First-principles data

- Si(111), with one H on each top Si atom, etch step (*Si)GeH2Cl + HF(g) + H2O(g) → *SiH + GeH2ClF(g) + H2O(g) (HF breaking the last Ge-Si back bond, with H2O as the proton's relay), 1.15 nm² cell: ωB97M-V//r²SCAN+rVV10 with a CCSD(T) cluster correction (remark: r2SCAN+rVV10 missed its lab check on barriers) activation barrier relative to the adsorbed state 2.13 eV, TS energy relative to separated reactants 1.42 eV, barrier for the reverse step, starting from the adsorbed products 1.91 eV
- Br⁺ fragment ion production via e⁻ + AsClBr₂ → AsClBr + Br⁺ + 2e⁻ in the gas phase: PBE0-D3(BJ)//ωB97X-D3(BJ) (remark: not checked against measurements) thermochemical reaction threshold ΔE(0 K) 14.34 eV
- ferroelectric Pca2_1 Hf₀.₅Zr₀.₅O₂(111) film sandwiched between Ru(0001) electrodes under short-circuit conditions, 6 cation planes thick, ordered alloy, hcp Ru strained to fit the film, abrupt single-domain model, polarization counted from cubic fluorite, with 1/2 O removed and 1/2 N added for each outermost cation at its top interface: LDA on r²SCAN+rVV10 geometries (remark: not checked against measurements; such voltages were far off in lab checks, mostly with the wrong sign) (φn^top − φn^bottom)/e at zero displacement field -0.21 V
- HfO₂ (space group Pca2₁), V_O, charge +1, spin 1/2, on the O site with 3 Hf at a mean 2.10 Å, about C1 symmetry, nucleus: O with 3 Hf at 2.01 to 2.19 Å, 3.73 Å from the atom with the most spin: PBEsol on HSE06 geometries (remark: the electron may be partly the host's own) ¹⁷O A_iso -6.91 MHz, electron–nuclear dipolar coupling constant T for ¹⁷O (A∥ = A_iso + 2T) -1.95 MHz, quadrupolar coupling constant χ of oxygen-17 1.62 MHz, Voronoi atomic spin population ρ 0.036 electrons
- gas-phase dissociative electron attachment e⁻ + VO(OiPr)2 → VO(OiPr) + OiPr⁻: B2GP-PLYP-D3(BJ)//ωB97X-D3(BJ) (remark: not checked against measurements) thermochemical reaction threshold ΔE(0 K) 2.91 eV
- 3R-Ta₂CS₂, r2SCAN-optimized geometry: r²SCAN+SOC + Boltzmann transport with a constant mean free path (remark: the same calculation in r2SCAN missed its lab check; without dispersion, so weakly bound layers or chains may lie too far apart; so anisotropic that a polycrystal's value can lie far from the mean; numerically unsure, as it hardly conducts in one direction) weak-field ordinary Hall coefficient at 295 K with the magnetic field along the a axis 5.67 ×10⁻¹⁰ m³/C, ordinary weak-field Hall coefficient at 295 K with the field along the c axis (negative for electron-like carriers) -4.82 ×10⁻¹⁰ m³/C, ordinary Hall coefficient R0 in the weak-field limit at 295 K, averaged over directions (negative for electron-like carriers) 2.18 ×10⁻¹⁰ m³/C
- wurtzite ZnO (space group P6₃mc), Cu_Zn, charge +1, spin 1, about C1 symmetry, nucleus: Zn with 4 O at 1.95 to 2.04 Å, 3.21 Å from the atom with the most spin: DD-PBE0 on HSE06 geometries zinc-67 nuclear quadrupole coupling constant (NQCC) 12.1 MHz, Voronoi atomic spin population ρ 0.006 electrons
- amorphous In-Ga-Zn oxide (In:Ga:Zn = 5:1:3), O atom (neighbours Zn at 1.96 Å (which has 4 O), In at 2.17 Å (6 O), In at 2.26 Å (6 O), In at 2.28 Å (6 O)), defect-free, quenched sample 1, 1 eV broadening, energy scale calibrated to ZnO's measured peak: r²SCAN with half a core hole (remark: such values missed their lab check; a learned potential made the glass) O K-edge absorption onset at a cross section of 0.25 Mb 531.66 eV, intensity-weighted mean energy of the O K-edge absorption (528–548 eV) 538.28 eV, photon energy of the 1st of 4 absorption maxima at the oxygen K edge 533.9 eV, E_peak (O K-edge XAS, 2nd of 4 peaks) 536.3 eV, O K-edge XANES peak position (peak 3 of 4) 538.6 eV, photon energy of the 4th of 4 absorption maxima at the oxygen K edge 542.5 eV
- surface reaction NH₃_ads → NH₂_ads + H_ads on CoSi(100), Co/Si termination: harmonic transition-state theory on r²SCAN+rVV10//rev-vdW-DF2 (remark: the same calculation in rev-vdW-DF2 missed its lab check on barriers; the slab's lower magnetic state isn't used) log10 of the forward rate coefficient in s⁻¹ at 200 °C 0.9, log10 of the forward rate coefficient in s⁻¹ at 300 °C 2.9, log10 of the forward rate coefficient in s⁻¹ at 400 °C 4.3, log10 of the reaction probability per gas-surface collision at 300 °C -1.6
- gas-phase abstraction Ru(C2H5)Cp(CO)2 + OH → Ru(C2H4)Cp(CO)2 + H2O: transition-state theory with Eckart tunneling on ωB97M-V//ωB97X-D3(BJ) (remark: not checked against measurements; overstated, as the saddle lies below the reactants) log10 of the per-collision reaction probability at 100 °C in the high-pressure limit -3.6, log10 of the per-collision reaction probability at 200 °C in the high-pressure limit -3.7, log10 of the per-collision reaction probability at 300 °C in the high-pressure limit -3.8, log10 of the per-collision reaction probability at 400 °C in the high-pressure limit -3.8
- OH⁻ attack in aqueous solution that breaks the Si–Si bond of SiF-Si below the dimer of a nine-atom Si(100) cluster passivated with hydrogen, 3 extra explicit H2O, [etchant] = 1 M, associative pathway: ωB97M-V/C-PCM//B3LYP-D4 (remark: this method missed its lab check; the change with temperature is unreliable) log10(k_Eyring/s⁻¹) per bond at 80 °C with 1 mol/L etchant 5.2
- hydrogen interstitial (H_i) in amorphous In-Zn oxide with In:Zn = 5:1, mean value over samples: DD-PBE0 + transition-state theory with r²SCAN prefactors (remark: a learned potential made the glass; the activation energy is too high, to judge by measurements) log D (base 10, D in cm²/s) at 100 °C with EF pinned at the CBM and trapping in the -1 charge state -17.4, log D (base 10, D in cm²/s) at 200 °C with EF pinned at the CBM and trapping in the -1 charge state -14.0, log D (base 10, D in cm²/s) at 300 °C with EF pinned at the CBM and trapping in the -1 charge state -11.9, log D (base 10, D in cm²/s) at 400 °C with EF pinned at the CBM and trapping in the -1 charge state -10.3
- anatase TiO₂(101) without adsorbates, etch step *TiF + HF(g) → *TiF-F + H (on 1 O) (HF splitting its H-F bond; once the site has reacted with 1 HF), 1.16 nm^2 surface supercell: rev-vdW-DF2//r²SCAN+rVV10 (remark: not checked against measurements) activation barrier relative to the adsorbed state 0.87 eV, TS energy relative to separated reactants 0.19 eV, Ea,rev 0.02 eV
- Cu_i in CDO (SiCOH), CH3/Si = 2/3, charge state q = 0, lowest-energy site per supercell, averaged over supercells: r²SCAN (remark: the glass is a bond-switching model) Bader effective charge of Cu, positive for electron loss 0.48 e, M_tot 1 μB
- ZnO (P63mc) with La on 6.25% of the Zn sites (2.6×10²¹ cm⁻³), periodic array of neutral dopants, at the undoped r2SCAN lattice, no spin-orbit coupling: HSE06 on r²SCAN geometries (remark: not checked against measurements) free-electron density normalized to the dopant density (n/N_dop) 1, calculated host Eg without dopants 2.514 eV
- amorphous In-Zn oxide (In:Zn = 1:3), Zn atom (neighbours O at 1.87, 1.87 and 1.89 Å; nearest metal Zn at 3.10 Å; 2.71 Å from the defect) at an O vacancy (charge +2; the missing O was bonded to 1 In and 3 Zn; nearest metals Zn at 2.0 Å, Zn at 2.3 Å, In at 2.6 Å, Zn at 2.7 Å and Zn at 3.3 Å): LAK ΔSCF on r²SCAN geometries (remark: not checked against measurements; a learned potential made the glass; without the cell's charged background, about 0.2 eV higher per unit of positive charge) core-electron binding energy shift ΔCEBE of Zn 2p from the Zn mean in the defect-free film 0.23 eV
- an adatom of Ti on free-standing monolayer PdSe2 (pentagonal): r²SCAN+rVV10 (remark: not checked against measurements) binding energy of the free neutral atom to the sheet (positive if bound) 5.27 eV
- the reaction BHOC(CH3)(CHC(CH3)(O))* → acac* + BH* on Rh(211), acac: acetylacetonate: rev-vdW-DF2 (remark: not checked against measurements; a bond is so stretched that an adsorbate may be little more than its pieces) reaction energy with each species adsorbed separately -0.10 eV
- ordered Hf₀.₅Zr₀.₅O₂ (space group P2₁), Gd_Zr, ordered alloy, at the chemical-potential limit that minimizes the defect formation energy, μ_Gd = -7.92 eV and μ_Zr = -9.04 eV referenced to the elements: r²SCAN with HSE06 band edges (remark: the guest's 4f shell is frozen; not checked against measurements) E_f(q = +1, EF = E_VBM) 1.29 eV, E_f(q = -1, EF = E_VBM) 2.63 eV, defect formation energy at mid-gap -0.22 eV
- gas-phase dissociation Ta(NtBu)H3 → Ta(NtBu)H2 + H: B2GP-PLYP-D3(BJ)//ωB97X-D3(BJ) (remark: not checked against measurements) energy required to break the bond at T = 0 K 3.38 eV
- CHCHC(CHC)CHC(a) → CCHC(CHC)CHC(a) + H(a) on the Ni(111) facet: rev-vdW-DF2 carbon-hydrogen distance in the activated complex (bond being broken) 1.72 Å, modulus of the imaginary harmonic frequency of the transition structure on a rigid slab 774 cm^-1, net QTAIM charge on the adsorbate in the transition state -1.34 e, ΔZPE‡ (forward) -0.12 eV
- bare NiAl(110), Ti atom (bonded to 4 I, and to Ni of the surface) of intact adsorbed TiI4, coverage 1.08 per nm²: RPBE ΔSCF on r²SCAN+rVV10 geometries (remark: its lab check passed, but had no case like this; its calibration, in a metal, may not carry over; at best metastable, as a reacted form is lower; less sure for a transition metal in a compound) Ti 2p3/2 binding energy (referenced to the Fermi level, calibrated to one measured line) 454.61 eV
- the gas-phase reaction ZnHEt → ZnH2 + C2H4: transition-state theory on ωB97M(2)//PBE0-D3(BJ) (remark: not checked against measurements) log10 k∞ (s⁻¹) at 200 °C -8.1, log10 k∞ (s⁻¹) at 300 °C -4.4, log10 k∞ (s⁻¹) at 400 °C -1.8
- centrosymmetric orthorhombic (Pbcn) HfO₂ with Ti dopants on 6.25% of the metal sites, on a (111) polar-phase template at +2% epitaxial strain, in its own energetically favored orientation, one Hf₃₀Ti₂O₆₄ quasirandom configuration: GGA-PBEsol (remark: not checked against measurements) shortest lattice parameter of the pseudocubic cell 4.973 Å, median of the three pseudocubic lattice parameters 5.149 Å, max(apc, bpc, cpc) 5.533 Å